Simulation summary

We ran rev-vdW-DF2 on the reaction CH2CC* + O* → CHCC* + OH* on Mo(110) (remark: this method missed its lab check) and found that its activation barrier from reactants adsorbed at infinite separation is 1.45 eV. When an O atom (bonded to 4 Zn; 2.58 Å from the defect) at an O vacancy (charge +2; the missing O was bonded to 1 In and 3 Zn; nearest metals In at 2.0 Å, Zn at 2.4 Å, Zn at 2.4 Å, Zn at 2.5 Å and Zn at 3.1 Å) in amorphous In-Ga-Zn-O (In:Ga:Zn = 1:1:4) is calculated with LAK on r2SCAN geometries (remark: such values missed their lab check; a learned potential made the glass; the sign means little, as η is near 1), the C_Q (e²qQ/h) of ¹⁷O is -2.56 MHz. When gaseous GaMeF2 (name: difluoro(methyl)gallium) is calculated with ωB97M-V//ωB97X-D3(BJ), the contribution of gallium 4p atomic orbitals to the molecular orbital holding the excess electron in the relaxed anion is 32 %, the contribution of gallium 4s atomic orbitals to the molecular orbital holding the excess electron in the relaxed anion is 31 %, the contribution of fluorine 2p atomic orbitals to the molecular orbital holding the excess electron in the relaxed anion is 10 %, the contribution of carbon 2p atomic orbitals to the molecular orbital holding the excess electron in the relaxed anion is 10 %, the excess-electron MO fraction outside the free atoms' occupied AO shells (optimized anion) is 11 % and the r_rms of the extra electron's orbital in the relaxed anion is 2.0 angstrom. When the first intermediate in the aqueous cleavage of the Si-H bond of SiF3-H by HF2⁻ (3 further explicit waters, etchant at 1 mol/L, associative path; at this point: adduct) is calculated with ωB97M-V/SMD//B3LYP-D4, the Wiberg index of the scissile Si–H bond to the leaving group is 0.83, the IAO net charge q(Si) of the central atom is 1.81 e and the intrinsic atomic orbital (IAO) charge of the departing hydrogen is -0.24 e. When the first intermediate in the aqueous cleavage of the Si-Si bond of SiH(GeH3)(SiH3)-SiH3 (a cluster model of SiGe) by F⁻ (3 further explicit waters, etchant at 1 mol/L, associative path; at this point: adduct) is calculated with B3LYP-D4/C-PCM, the internuclear distance of the scissile Si–Si bond to the leaving group is 2.340 angstrom, the Si–F distance to the incoming group is 1.910 angstrom and the angle between the newly formed bond and the leaving-group bond is 93 deg. We ran PBEsol on HSE06 geometries on substitutional Sb on the Al site in α-Al₂O₃ (charge +1, spin 1/2, about C3 symmetry, nucleus: Al with 6 O at 1.84 to 1.98 Å, 3.25 Å from the atom with the most spin, mean of 3 alike) (remark: this charge is never the stable one; the isotropic part lacks core polarization) and found that its isotropic hyperfine parameter a for ²⁷Al is -2.35 MHz and its axial hyperfine coupling constant b of ²⁷Al with A∥ = a + 2b is 0.48 MHz. We ran PBEsol ΔSCF on r2SCAN+rVV10 geometries on a C atom (in C8H10O2Ru; bonded to 2 H, C and Ru; one of 2 alike) of the adsorbed product of the step Ru(dmbd)(CO)3 → Ru(dmbd)(CO)2* + CO* (dmbd = 2,3-dimethylbutadiene) on Ru(0001) with a quarter monolayer of atomic oxygen adsorbed at hcp hollows in a (2×2) arrangement (coverage 0.99 per nm²) (remark: not checked against measurements; the product may have lower forms) and found that its core-level C 1s binding-energy shift (relative to C bonded to 2 H, C and Ru in gaseous Ru(dmbd)(CO)3, after adding the adsorbate-free surface's work function) is -1.06 eV. When a freestanding 6-cation-layer (-201) slab cleaved from bulk C2/m β-Ga₂O₃ (indexed on a 12.2 × 3.0 × 5.8 Å cell, 2×1 cell, with 2 × (O replaced by 2 F) on each face per 45 Å² cell) is calculated with one-shot HSE06 on r2SCAN+rVV10 orbitals and geometries (remark: this method missed its lab check; the k-mesh can miss a band edge), the bulk-referenced ionization potential (average of the two surfaces) is 9.36 eV. We ran PBEsol on substitutional Sb on the Si site in fluorite-type CoSi₂ (remark: not checked against measurements) and found that its one third of the trace of the isotropic elastic dipole tensor, Tr(P)/3 (positive if the defect expands the lattice) is 11.8 eV. We ran HSE06-D3//r2SCAN+rVV10 on AlMe3 adsorbed on Ge(111) with one H on each top Ge atom (coverage 0.80 per nm², intact) (remark: not checked against measurements; counts from the monomer, though the vapour can be largely dimers) and found that its binding energy to the surface (negative if bound) is -0.60 eV. When hydroxylated m-HfO₂(-111) with 2.3 terminal and 2.3 bridging OH/nm² (1.31 nm² cell) is calculated with HSE06//r2SCAN+rVV10, the energy of the highest occupied electronic state in the slab's upper half, with the vacuum level at zero is -7.74 eV and the E_CBM − E_vac for the slab's top half is -1.76 eV. We ran r2SCAN-D4//ωB97X-D3(BJ) on the gas-phase dissociative electron attachment e⁻ + PH(NHMe)2 → PH(NHMe)⁻ + NHMe (remark: not checked against measurements) and found that its thermochemical onset at 0 K is 2.29 eV. We ran rev-vdW-DF2 on *H₂O → *OH + *H on RuAl(100) (Al-terminated) (remark: not checked against measurements) and found that its reaction energy with each species adsorbed separately is -0.96 eV. We ran r2SCAN+rVV10 on one triplet O2 molecule in hydrogenated a-C containing 36 atom % H (C₉₆H₅₄ supercell) (at one cell's bottleneck, in a ring of 21 C atoms, centred 1.44 Å from the nearest atom of the undisturbed glass, closest contact O to H 1.94 Å) (remark: the glass is a bond-switching model; the search can miss sites where the gas takes an electron or reacts) and found that its distance covered in the barrier-crossing hop is 5.3 angstrom, its Δr_max of the glass atoms (initial to final state of the jump) is 0.4 angstrom, its single-jump Ea from the less stable side (coarser settings) is 0.94 eV and its Em of that single hop from its lower-energy site (coarser settings) is 1.31 eV. We ran CCSD(T)//ωB97X-D3(BJ) on gaseous AsS (name: arsenic monosulfide) (remark: not checked against measurements) and found that its vertical ionization energy is 7.80 eV, its adiabatic ionization energy (AIE) is 7.81 eV, its vertical electron affinity is 1.39 eV, its adiabatic electron affinity EA_ad is 1.60 eV and its VDE (anion) is 1.63 eV. When a slab model of the orthorhombic Pca21 Hf₀.₅Zr₀.₅O₂ (100) surface (free-standing, 6 cation layers) (polar axis c, Hf and Zr in alternate planes, 1×2 cell, bare, doped with 1 Si for Hf per 51 Å² cell, dopants in the middle layers) is calculated with PBEsol on r2SCAN+rVV10 geometries (remark: not checked against measurements; includes the doped film's leaving its phase; its sign can depend on which middle layer the dopants took), the vacuum-level step of the doped film minus that of the undoped film (each as the originally higher-level face minus the other) is -0.04 eV. When an isolated In atom on unsupported graphene with a 21.8° tilt GB made up of five- and seven-membered rings (where it lands) is calculated with r2SCAN+rVV10, the net Bader charge of In is 0.67 e and the minimum In–C separation is 2.66 angstrom. When Ga on a lattice site in Cu is calculated with PBEsol (remark: this method missed its lab check), the one third of the trace of the isotropic elastic dipole tensor, Tr(P)/3 (positive if the defect expands the lattice) is 3.0 eV. When the gas-phase reaction GaCl2(NEtMe) → GaCl2(NHMe) + C2H4 is calculated with transition-state theory on ωB97M-V//PBE0-D3(BJ) (remark: not checked against measurements), the lg(k∞/s⁻¹) at T = 200 °C is -21.6, the lg(k∞/s⁻¹) at T = 300 °C is -15.5 and the lg(k∞/s⁻¹) at T = 400 °C is -11.2. When a two-atom system of uncharged N and Mg in free space (lowest electronic state found, the interaction energy over the bare nuclei's repulsion) is calculated with scalar-relativistic r2SCAN (remark: not checked against measurements), the screening function at r = 1.3 Å is 0.00711, the screening function at r = 1.4 Å is 0.00424, the screening function at r = 1.5 Å is 0.00206, the screening function at r = 1.6 Å is 0.000610, the screening function at r = 1.8 Å is -0.000764 and the screening function at r = 2 Å is -0.00157. When Ta(CH₃OH)(CH₃O)₂(NH) adsorbed on the nitrogen-terminated (10-11) face of epsilon-phase TaN is calculated with RPBE//rev-vdW-DF2 (remark: the same calculation in rev-vdW-DF2 missed its lab check), the ΔE_form, energy zero set by solid Ta and CH₄, H₂O, NH₃ and H₂ gases is -0.21 eV. When gaseous C5F10O⁺ (doublet, cation of: perfluoro(3-methyl-2-butanone)) is calculated with ωB97X-D3(BJ), the highest Hirshfeld-partitioned spin population at a single F center is 0.06, the minimum stockholder (Hirshfeld) spin population at an individual C atom is 0.01, the highest Hirshfeld-partitioned spin population at a single C center is 0.14 and the Hirshfeld spin on O is 0.45. We ran RPBE on an ordered substitutional alloy with Ga occupying 1/16 of the Si sites in Si (space group Fd-3m) (neutral Si15Ga cell of symmetry F-43m, in shear on (111) along [11-2], other stresses relaxed) and found that its Cauchy shear stress at 1.4% shear strain is 0.52 GPa, its Cauchy shear stress at 3.5% shear strain is 1.30 GPa, its Cauchy shear stress at 7% shear strain is 2.63 GPa, its Cauchy shear stress at 10.5% shear strain is 3.91 GPa, its Cauchy shear stress at 14% shear strain is 5.07 GPa and its Cauchy shear stress at 17.5% shear strain is 5.98 GPa. When CH₂CH(a) → CH₂(a) + CH(a) at the Si-terminated WSi₂(112) surface, tetragonal polymorph is calculated with optB88-vdW//rev-vdW-DF2 (remark: the same calculation in rev-vdW-DF2 missed its lab check; the surface itself rearranges), the intrinsic activation energy of the surface step, from the adsorbed reactant is 0.87 eV.